First-principles data

crystal  space group  case  theory  B-As bond length (most elongated bond of this type) under a tensile strain of 20% [Å]
cubic AsB  #216  stretched along [211], otherwise unconstrained  r²SCAN  2.590